Calculations on BaCu(CO₃)F₂ in Pbcm with DFT-r2SCAN yield an elastic shear modulus of 36.3 GPa, a Young's modulus of elasticity of 92.9 GPa, a Poisson's ratio ν of 0.28, a ρ of 4.98 g/cm3, an incompressibility K of 68.8 GPa and an A^U of 0.25.
With DFT-r2SCAN, we obtain for LaNi₂P₂ in P4/nmm an elastic shear modulus of 76.6 GPa, a Young's modulus of elasticity of 194 GPa, a Poisson's ratio ν of 0.27, a ρ of 6.85 g/cm3, an incompressibility K of 137 GPa and an A^U of 0.27.
Calculations on La₂Rh₂In in P4/mbm with DFT-r2SCAN yield an elastic shear modulus of 26.2 GPa, a Young's modulus of elasticity of 71.5 GPa, a Poisson's ratio ν of 0.36, a ρ of 8.50 g/cm3, an incompressibility K of 85.8 GPa and an A^U of 0.16.
Calculations on MnHfSb2O8 in Cmmm with r2SCAN+U yield an elastic shear modulus of 92.6 GPa, a Young's modulus of elasticity of 239 GPa, a Poisson's ratio ν of 0.29, a ρ of 6.94 g/cm3, an incompressibility K of 185 GPa and an A^U of 1.7.
With DFT-r2SCAN, we obtain for LaAu₅S₄ in P1̄ an elastic shear modulus of 12.0 GPa, a Young's modulus of elasticity of 32.1 GPa, a Poisson's ratio ν of 0.33, a ρ of 8.85 g/cm3, an incompressibility K of 25.2 GPa and an A^U of 4.0.
Calculations on Nb₂Ni₂Ir in P4/mbm with DFT-r2SCAN yield an elastic shear modulus of 118 GPa, a Young's modulus of elasticity of 306 GPa, a Poisson's ratio ν of 0.30, a ρ of 11.7 g/cm3, an incompressibility K of 253 GPa and an A^U of 0.08.
Calculations on Mg₅Pd₄Al in P4/mmm with DFT-r2SCAN yield an elastic shear modulus of 31.9 GPa, a Young's modulus of elasticity of 85.5 GPa, a Poisson's ratio ν of 0.34, a ρ of 5.86 g/cm3, an incompressibility K of 89.8 GPa and an A^U of 5.4.
Calculations on Sc₄RhAl₁₂ in Im3̄m with DFT-r2SCAN yield an elastic shear modulus of 68.1 GPa, a Young's modulus of elasticity of 166 GPa, a Poisson's ratio ν of 0.22, a ρ of 3.45 g/cm3, an incompressibility K of 99.2 GPa and an A^U of 0.00.
With DFT-r2SCAN, we obtain for Na2WO4 in Fd-3m an elastic shear modulus of 33.9 GPa, a Young's modulus of elasticity of 85.6 GPa, a Poisson's ratio ν of 0.26, a ρ of 5.20 g/cm3, an incompressibility K of 60.2 GPa and an A^U of 0.08.
With DFT-r2SCAN, we obtain for YMgAg₂ in P6₃/mmc an elastic shear modulus of 25.0 GPa, a Young's modulus of elasticity of 67.2 GPa, a Poisson's ratio ν of 0.34, a ρ of 6.28 g/cm3, an incompressibility K of 71.3 GPa and an A^U of 0.10.
With DFT-r2SCAN, we obtain for Ba2HoTaO6 in Fm-3m an elastic shear modulus of 91.9 GPa, a Young's modulus of elasticity of 230 GPa, a Poisson's ratio ν of 0.25, a ρ of 7.92 g/cm3, an incompressibility K of 156 GPa and an A^U of 0.24.
Calculations on Zr4O5N2 in I4cm with DFT-r2SCAN yield an elastic shear modulus of 115 GPa, a Young's modulus of elasticity of 296 GPa, a Poisson's ratio ν of 0.28, a ρ of 5.97 g/cm3, an incompressibility K of 228 GPa and an A^U of 0.30.